{"formula": "amorphous SiO2 with 4.1 OH per nm², carrying the product of O-H* + Mo(cht)(CO)3 → O-Mo(CO)3(cht·H)*", "case": "H2 adsorbed, 1.45 nm² cell", "xc": "transition-state theory on HSE06-D3(BJ)//r2SCAN+rVV10", "remark": "not checked against measurements; one patch of a glass that a learned potential made; the slab has a lower form", "k_B T² d ln k_des/dT for molecular desorption at 250 °C [eV]": 0.07, "log10 of the rate coefficient for molecular desorption in s⁻¹ at 150 °C": 12.5, "log10 of the rate coefficient for molecular desorption in s⁻¹ at 250 °C": 12.7, "log10 of the rate coefficient for molecular desorption in s⁻¹ at 350 °C": 12.8, "log10 of the rate coefficient for molecular desorption in s⁻¹ at 450 °C": 12.8}
{"formula": "Si(110):H (1 H per top Si)", "case": "etch step (*Si)(*SiH)SiF2 + HF(g) + H2O(g) → (*SiH)SiF3 + *SiH + H2O(g) (HF breaking the Si-Si back bond, with H2O as the proton's relay; once the site has reacted with 1 HF), 1.25 nm² cell", "xc": "r2SCAN+rVV10", "remark": "this method missed its lab check on barriers", "barrier height ΔE‡ above the adsorbed pre-reaction complex [eV]": 0.76, "ΔE‡ measured from the separated reactants [eV]": -0.15, "E(TS) − E(adsorbed products) [eV]": 1.88, "overall E_a (max. rise from any state to a later one, incl. desorption) [eV]": 0.76}
{"formula": "In-substituted Al0.83Sc0.17N in the zinc blende structure, with an In cation site fraction of 16.7%", "case": "stress-free, one quasi-random Al32Sc8In8N48 cell", "xc": "r2SCAN+rVV10", "remark": "not checked against measurements", "total energy difference with respect to the wurtzite phase [meV per formula unit]": 61.2}
{"formula": "amorphous HfO2 (6.7 F nm⁻²)", "case": "reaction Hf(CH3)* + 3 F* → Hf vacancy + HfF3(CH3)(g) at a top Hf atom (originally bonded to 5 F and 1 O), 1.19 nm² cell", "xc": "ωB97M-V//r2SCAN+rVV10", "remark": "not checked against measurements; one patch of a glass that a learned potential made; the surface is metastable, as it has a lower form", "desorption energy (E_des) of the etch product [eV]": 4.43}
{"formula": "Ag at the symmetric tilt GB in hcp Ru with boundary plane (10-12) and tilt axis [1-210]", "case": "1.46 solute atoms per nm²", "xc": "RPBE", "remark": "the same calculation in r2SCAN missed its lab check", "most negative segregation energy among the sites, from the most stable site in bulk Ru (negative = attractive) [eV]": -0.62}
{"formula": "NH2/NH-terminated amorphous Si3N4 (4.3 NH2/nm², 4.3 NH/nm²)", "case": "reaction C5H7O2* + H2 → Hacac + H* at a full inhibitor layer of acetylacetone (enol) (bound by Hacac + NH2* → C5H7O2* + NH3; 3.4 per nm²), 1.16 nm² cell", "xc": "optB88-vdW//r2SCAN+rVV10", "remark": "r2SCAN+rVV10 missed its lab check on layers' densities and losses; its edge-sharing tetrahedra may be unusually reactive; one patch of a glass that a learned potential made; the slab has a lower form", "E(adsorbed products) − E(separated reactants) [eV]": 0.23, "reaction energy from the separated reactants to the separated products [eV]": 1.07, "by-product desorption energy [eV]": 0.84}
{"formula": "amorphous In-Ga-Zn oxide (In:Ga:Zn = 2:1:3)", "case": "O atom (bonded to 2 In, 1 Ga and 1 Zn at 1.94 to 2.24 Å), defect-free, quenched sample 2", "xc": "LAK on r2SCAN geometries", "remark": "such values missed their lab check; a learned potential made the glass", "electric quadrupole coupling constant C_Q of the O-17 nucleus [MHz]": 2.47}
{"formula": "diamond-structure Ge (Fd-3m) in which Sb replaces 1.56% of the atoms (N_Sb = 6.8×10²⁰ cm⁻³)", "case": "periodic array of neutral dopants, at the undoped r2SCAN lattice, no spin-orbit coupling, conduction band edge taken at L", "xc": "LAK on r2SCAN geometries", "remark": "the same calculation in HSE06 missed its lab check", "Burstein–Moss shift of the undoped host at the same electron concentration in the rigid-band approximation [eV]": 0.370, "electron effective mass from the plasma frequency (undoped host, rigid bands, same n) [m0]": 0.180, "unscreened plasma energy of the undoped host in the rigid-band approximation at the same electron concentration [eV]": 2.29}
{"formula": "a free-standing (-111) film of 6 cation layers cut from monoclinic (P21/c) Hf0.5Zr0.5O2", "case": "Hf and Zr in alternate planes, bare, doped with 1 La for Hf and 1 interstitial H per 44 Å² cell, dopants in the middle layers", "xc": "r2SCAN+rVV10", "remark": "not checked against measurements", "E_sol (from H2O and hexagonal La2O3, releasing m-HfO2) [eV per La]": 0.782, "absolute difference in vacuum-level step between the doped and undoped films [eV]": 0.65}
{"formula": "reaction NbH3Cp2* + H* → NbH3(Cp)* + CpH* on Si-terminated NbSi2(10-12)", "xc": "optB88-vdW//rev-vdW-DF2", "remark": "the same calculation in rev-vdW-DF2 missed its lab check; the saddle is only one stage's, and another may be higher; the barrier may be far too high, as the path may not begin at the reactant's lowest pose; DFT didn't follow the whole path", "activation energy relative to the separately adsorbed reactants [eV]": 1.45}
{"formula": "the asymmetric 26.5° grain boundary (7 -12 4)/(-13 -6 2) (Σ19) in bcc Mo", "xc": "RPBE", "remark": "not checked against measurements", "grain boundary energy [J/m2]": 1.4}
{"formula": "wurtzite AlN", "sg": "P63mc", "case": "Ge on Al's site, charge +1, no free-carrier scattering, averaged over directions", "xc": "HSE06 (partly with r2SCAN force constants) + T-matrix and Boltzmann transport", "remark": "the same calculation in r2SCAN missed its lab check on dopants that give free carriers; the defect's scattering is probably a little low", "κ_lat(300 K) at a defect concentration of 1×10¹⁷ cm⁻³ [W/m·K]": 340, "lattice thermal conductivity at 300 K for a defect concentration of 1 × 10¹⁸ cm⁻³ [W/m·K]": 336, "lattice thermal conductivity at 300 K for a defect concentration of 1 × 10¹⁹ cm⁻³ [W/m·K]": 303, "lattice thermal conductivity κ_L (300 K, 1e20 defects/cm³) [W/m·K]": 190, "lattice thermal conductivity at 300 K for a defect concentration of 1 × 10²¹ cm⁻³ [W/m·K]": 71.3}